Simulation summary

## regular Si-Si bond site with hydrogen added near the interface between SiO2 and a (001)-oriented Si substrate (model 2), 1.9 Å on the silicon side of interface no. 1
HSE results
remark: one site in one model; shallow levels aren't counted; the passivant doesn't stay bonded at the defect; the defect moves or rebonds away from this site; includes a wider rearrangement of the stack
thermodynamically stable charge state with the Fermi level at the Si valence band maximum: 1 e
defect charge state with the Fermi level at the Si conduction band edge: -1 e

## near-interface N-Si2 dangling bond in the Si3N4/Si(111) system, a-Si3N4 side of interface 1, d = 0.8 Å
HSE results
remark: one site in one model; shallow levels aren't counted
thermodynamically stable charge state with the Fermi level at the Si valence band maximum: 0.00 e
defect charge state with the Fermi level at the Si conduction band edge: -1 e

## near-interfacial V_O (H added) in HfO2/Si(001), 0.3 Å into the amorphous HfO2 from interface 1, the upper (001) face of Si against HfO2
HSE results
remark: one site in one model; shallow levels aren't counted; the passivant doesn't stay bonded at the defect; includes a wider rearrangement of the stack; its depth differs with its charge
thermodynamically stable charge state with the Fermi level at the Si valence band maximum: 3 e
defect charge state with the Fermi level at the Si conduction band edge: 1 e

## an N vacancy near the interface of Si4O5N2 on Si(001), 2.1 Å into the amorphous Si4O5N2 from interface 1, at a site bonded to 3 Si
r²SCAN results
remark: one site in one model; shallow levels aren't counted; the defect moves or rebonds away from this site; includes a wider rearrangement of the stack
thermodynamically stable charge state with the Fermi level at the Si valence band maximum: 1 e
defect charge state with the Fermi level at the Si conduction band edge: -1 e

## missing O atom near the interface of an Al2O3 film on Si(001), in amorphous Al2O3, 6.7 Å from interface 1 (Al2O3 on the top Si(001) surface), site bonded to 3 Al
HISS results
remark: one site in one model; shallow levels aren't counted; includes a wider rearrangement of the stack; a lower structure may be missing
thermodynamically stable charge state with the Fermi level at the Si valence band maximum: 2 e
defect charge state with the Fermi level at the Si conduction band edge: 0.00 e

## interstitial H near the interface of HfO2/SiO2 on Si(110), 2.7 Å into the amorphous SiO2 from interface 3, the second interface of SiO2 with HfO2, bonded to 1 O at charge +1, bonded to 1 Hf at charge -1
TASK results
remark: one site in one model; shallow levels aren't counted; its depth differs with its charge
thermodynamically stable charge state with the Fermi level at the Si valence band maximum: 1 e
defect charge state with the Fermi level at the Si conduction band edge: -1 e

## Si2N2O on Si(001), Si dangling bond (backed by three Si, a centre of the Pb family) near the interface, 0.9 Å into the Si from interface 1
HISS results
remark: one site in one model; shallow levels aren't counted
thermodynamically stable charge state with the Fermi level at the Si valence band maximum: 1 e
defect charge state with the Fermi level at the Si conduction band edge: -1 e

## trivalent Si center back-bonded to two Si atoms and one O atom near the interface of Si(001)/SiO2/Hf0.5Zr0.5O2, 0.5 Å from the bottom SiO2/Si(001) interface (interface 4), on the Si side
HISS results
remark: one site in one model; shallow levels aren't counted
thermodynamically stable charge state with the Fermi level at the Si valence band maximum: 1 e
defect charge state with the Fermi level at the Si conduction band edge: 0.00 e